Calculated properties

According to DFT-r2SCAN, an F-containing O vacancy near the interface of Al2O3 on an As-terminated In0.5Ga0.5As(001) surface (depth 5.2 Å into a-Al2O3 above interface 1, the upper In0.5Ga0.5As(001) face with As termination) (remark: one site in one model; a lower structure may be missing; not checked against measurements) has a binding energy with respect to free atomic fluorine (positive if favorable) for a Fermi level at the In0.5Ga0.5As valence band edge of 6.29 eV, a F binding energy Eb (free-atom reference, positive if bound, EF at In0.5Ga0.5As midgap) of 6.38 eV and a F binding energy relative to the gas-phase atom (positive when bound, electron chemical potential at the In0.5Ga0.5As CBM) of 6.48 eV. According to optB86b-vdW on r²SCAN geometries, a nickel dopant on a carbon site (Ni_C) in ZrC (space group Fm-3m, cubic) (chemical-potential range limited by precipitation of the pure elements or by vacancies forming spontaneously, without other compounds as competing phases) (remark: not checked against measurements) has a dissolution energy of Ni from bulk Ni (Zr-rich) of 1.75 eV and a dissolution energy of Ni from bulk Ni (C-rich) of 2.94 eV. According to binary-encounter-Bethe (BEB) theory on Hartree-Fock orbitals with an ωB97M-V threshold, gaseous GeCl3(NEt2) (name: trichloro(diethylamino)germane) (remark: this method missed its lab check) has a maximum total ionisation cross section by electron impact of 23.8 Å². According to rev-vdW-DF2//r²SCAN+rVV10, the etch step (*O)3SiF + H(g) → (*O)2SiF• + *OH (H• breaking the Si-O back bond, from the O side) on α-cristobalite SiO2(101) slab terminated with F at an areal density of 4.9 nm⁻² (simulation cell of 1.63 nm²) (remark: not checked against measurements) has a ΔE_ads prior to reaction (< 0 when bound) of -0.07 eV, a product energy minus the sum of the isolated reactant energies of 0.77 eV and an energy change on forming the product from the separated reactants at the most favourable site identified of 0.48 eV.